cubic perovskite SrNbO$_3$ by PET-OMat-S (machine-learned potential) => bulk modulus 168 GPa
SrCoSO$_2$ [P4/mmm, No. 123] by PET-OMat-S (machine-learned potential) => bulk modulus 86 GPa
Heusler VMn$_2$Al by PBEsol (remark: doubtful) => bulk modulus 207 GPa
copper [Fm$\bar{3}$m, No. 225] by PET-OMat-S (machine-learned potential) => bulk modulus 145 GPa; vs experiment: bulk modulus = 133 GPa (fcc)
ordered Mg$_{0.5}$Zn$_{0.5}$Se [R$\bar{3}$m, No. 166] by PET-OMat-S+D3(BJ) (machine-learned potential) (remark: doubtful: the cell is unstable against strain in DFT) => bulk modulus 78 GPa
ScLaAl$_2$O$_6$ [P$\bar{3}$m1, No. 164] by PBE => bulk modulus 165 GPa
Pt3Cd3ZnSn [Pmm2] by PET-OMat-S (machine-learned potential) => bulk modulus 76 GPa
Al5P2As3 [R3m] by PBE => bulk modulus 73 GPa
ordered Cd$_{0.625}$Zn$_{0.375}$Te [Cm, No. 8] by Stillinger-Weber (force field) => bulk modulus 47 GPa
boron monophosphide [P6$_3$/mmc, No. 194] by r2SCAN+rVV10 => bulk modulus 73 GPa; vs experiment: BP (F-43m): bulk modulus = 173 GPa
spinel cadmium indium oxide by SevenNet-0+D3(BJ) (machine-learned potential) => bulk modulus 135 GPa
4H-zinc(II) sulfide, starting from P63mc structure 2 by PBEsol => bulk modulus 79 GPa; vs experiment: ZnS (zincblende, F-43m): bulk modulus = 77 GPa
NiS [R-3m] by MACE-MPA-0 (machine-learned potential) => bulk modulus 136 GPa; vs experiment: NiS (NiAs type, P63/mmc): bulk modulus = 156 GPa (isothermal, powder XRD)
CdAs [Pbca, No. 61] by PET-OMAD-S (machine-learned potential) => bulk modulus 57 GPa
YAlN$_2$ [P4/mmm, No. 123] by PBEsol => bulk modulus 186 GPa
LaSc$_3$N$_4$ [Cmmm, No. 65], in the unit cell of YSc$_3$N$_4$ by PBE => bulk modulus 228 GPa
BaGeSi$_3$O$_9$ [P$\bar{6}$c2, No. 188] by MACE-MPA-0 (machine-learned potential) => bulk modulus 120 GPa
Cd$_5$HgS$_3$Se$_3$ [Cm, No. 8] by Stillinger-Weber (force field) => bulk modulus 58 GPa
Pt$_2$NiZn [C2/m, No. 12] by LDA => bulk modulus 257 GPa
Ti$_3$Zn [Pm$\bar{3}$m, No. 221] by MACE-MPA-0 (machine-learned potential) => bulk modulus 102 GPa
In$_2$GaBi$_3$ [Imm2, No. 44] by PET-MAD-S 1.6 (machine-learned potential) => bulk modulus 35 GPa
MgGd [Pm-3m], on the lattice of MgSc by PBEsol => bulk modulus 71 GPa
dicalcium silicide [Fm$\bar{3}$m, No. 225] by r²SCAN => bulk modulus 39 GPa
InNaS [P4/mmm, No. 123] by SevenNet-0 (machine-learned potential) => bulk modulus 17 GPa